With r²SCAN+D4, we obtain for β-TeO2 a magnetic moment of 0.00 μB per atom. With r2SCAN, we obtain for CuScSe2 (space group P63mc) a magnetic moment of 0.00 μB per atom.